When the F–Nb complex (FO–NbZr) in m-ZrO2 (charge +1, spin 1/2, on the O site with 3 Zr at a mean 2.09 Å, about C1 symmetry, nucleus: Zr with 7 O at 2.05 to 2.26 Å, 3.4 Å from the atom with the most spin) is calculated with DD-PBE0 on HSE06 geometries (remark: hardly checked against measurements for such a metal; the isotropic part is numerically unsure by about 3 MHz; the isotropic part lacks core polarization), the isotropic ⁹¹Zr hyperfine coupling a is -11.1 MHz.
When the F–Y complex (FO–YHf) in ordered Hf0.5Zr0.5O2 (space group Pc) (polar orthorhombic phase, Hf and Zr in alternate (001) planes, charge +1, spin 1/2, on the O site with 2 Hf and 1 Zr at a mean 2.11 Å, about C1 symmetry, nucleus: Zr with 7 O at 2.09 to 2.26 Å, 2.12 Å from the atom with the most spin) is calculated with DD-PBE0 on HSE06 geometries (remark: a lower, rearranged state exists; the isotropic part is numerically unsure by about 3 MHz; the isotropic part lacks core polarization), the isotropic ⁹¹Zr hyperfine coupling a is 9.99 MHz.